Calculated properties

| compound | symmetry | theory | largest local spin magnetic moment μ_spin [μB] |
|---|---|---|---|
| BaFe2TiO6 | R3 | DFT-PBEsol | 3.614 |